DFT results

Formula	Space group	Theory	Formation energy per atom [eV/atom]	lab value
cubic CaCd7Te8	F-43m, No. 216	r²SCAN+rVV10	-0.63	-
BaY2MgO5	Pnma	DFT-HSE06	-3.25	-
TlAgCd2Se4	Cm	DFT-r2SCAN	-0.49	-
rhombohedral Cu3Co3Te2O12	R-3, No. 148	r²SCAN+U	-1.14	-
orthorhombic Na5AlO4	Pbca, No. 61	r²SCAN0	-1.99	-
orthorhombic InGa2AlO6	Pna21, No. 33	DFT-r2SCAN	-2.30	-
monoclinic Ni2Te3O8	C2/c, No. 15	r²SCAN+U	-1.23	-
CdSbSe2Cl	C2/m	r²SCAN+rVV10	-0.71	-
orthorhombic Ce2NiPtSn2	Pmc21, No. 26	DFT-r2SCAN	-0.87	-
orthorhombic ZrAsTe	Immm, No. 71	r²SCAN+D4	-1.03	-
monoclinic Sc2Ge2O7	P21/c, No. 14	DFT-r2SCAN	-2.75	-
monoclinic KFeCr2O8	C2/m, No. 12	r²SCAN+U	-1.80	-
KNaMg2Si4O10F2	C2/m	DFT-r2SCAN	-3.09	-
ilmenite-type MgGeO3	R-3	DFT-r2SCAN	-2.34	MgGeO3 (phase not stated): formation enthalpy = -1208.3 kJ/mol (298 K)
orthorhombic Ba3CrO6	Cmc21, No. 36	r²SCAN+U	-2.62	-
cubic Mn3CoSi	P213, No. 198	DFT-PBEsol	-0.26	-
cubic Na2Pd6B	Fm-3m, No. 225	DFT-r2SCAN	-0.26	-
orthorhombic ZrPtGe	Pnma, No. 62	DFT-r2SCAN	-1.06	-
TlScSe2	R-3m	r²SCAN+rVV10	-1.46	-
orthorhombic Mg3CdSe4	Pmn21, No. 31	r²SCAN+rVV10	-1.27	-
rhombohedral SrGe(BO3)2	R-3, No. 148	DFT-HSE06	-2.48	-
orthorhombic Ca2GeO4	Pnma, No. 62	r²SCAN0	-2.82	-
orthorhombic CCl2F2	Fdd2, No. 43	rev-vdW-DF2	-1.07	-
monoclinic Ag2VO2(PO4)	C2/m, No. 12	r²SCAN+rVV10	-1.86	-
rhombohedral Y2TeI2	R-3m, No. 166	r²SCAN+rVV10	-1.52	-
MnFeCl4	R-3m	r²SCAN+U+rVV10	-1.42	-
RbSnS3	P-1	r²SCAN+rVV10	-0.84	-
cubic VIrBe4	F-43m, No. 216	DFT-r2SCAN	-0.53	-
cubic ScTaRu2	Fm-3m, No. 225	DFT-r2SCAN	-0.68	-
rhombohedral BaBi3O6	R-3, No. 148	r²SCAN+rVV10	-1.57	-
orthorhombic RaTiO3	Amm2, No. 38	DFT-r2SCAN	-3.29	-
tetragonal Zr3BiTe	P4/nmm, No. 129	r²SCAN+rVV10	-0.56	-